DFT results

When hexagonal ScRuGa (space group P$\bar{6}$2m, No. 189) is calculated with HISS, the mean atomic volume is 16.0 Å³ per atom.